Simulation summary

Compound & Space group & Case & Theory & ΔH$_f$ [eV/atom] \\
\hline
C$_5$H$_2$NBrCl$_4$ & P1 & ISPIN = 1 & r2SCAN+D4 & 0.0 \\
L10 PdNi & P4/mmm & - & DFT-PBE & 0.0 \\
SrCsBr$_3$ & P4/mbm & - & r2SCAN+rVV10 & -2.3 \\
FeCs$_3$O$_4$ & P$\bar{4}$2m & - & r2SCAN+U & -1.4 \\
Ti$_3$Li$_4$O$_7$ & P1 & - & r2SCAN+U & -2.9 \\
HfGeTe & P4/nmm & - & DFT-PBE & -0.7 \\
MnTi$_4$Si$_3$ & I4/mcm & - & DFT-r2SCAN & -0.7 \\
Al$_2$Bi$_3$Te$_3$I$_2$Br$_7$ & Cm & - & r2SCAN+D4 & -0.8 \\